Calculated properties

Task: estimate the r2SCAN molecular dynamics result for the recoil ejection of HfF from the surface of (-111) facet of monoclinic HfO2, bare before replacement of O by 2 F at 1.5 nm⁻² (25.41 eV recoil along the outward surface normal applied to HfF as a unit, bridging ligands included, 6 Hf-O and 1 F-Hf surface bonds, Hf 1.93 Å beneath the topmost atom, 1.31 nm² supercell, T = 0 K, single MD trajectory, fragment taken as the kicked atoms with any ligands carried along, less any that detached).
Answer: restoring force acting on the outgoing fragment, t = 10.3 fs 5.59 eV/Å, restoring force acting on the outgoing fragment, t = 21.68 fs 5.74 eV/Å, restoring force acting on the outgoing fragment, t = 33.74 fs 5.57 eV/Å, restoring force acting on the outgoing fragment, t = 46.84 fs 5.14 eV/Å, restoring force acting on the outgoing fragment, t = 59.18 fs 4.50 eV/Å and restoring force acting on the outgoing fragment, t = 73.9 fs 4.45 eV/Å